RPA@r2SCAN run on HfTiVInC (Pmmm, No. 47) (remark: doubtful: the cell and its end members may not have kept one structure) finished: enthalpy of mixing ΔH_mix from the P4/mmm end members HfTi2InC and HfV2InC = -16.11 meV per atom